Computed values

PET-OMat-S (machine-learned potential) predicts that monoclinic Nb2PdSe2Te4 (Cm, No. 8) (remark: doubtful: it includes the strain energy of another functional's geometry) has an alloy formation enthalpy from the C2/m parent compounds PdNb2Se6 and PdNb2Te6 of 0.434 meV/atom.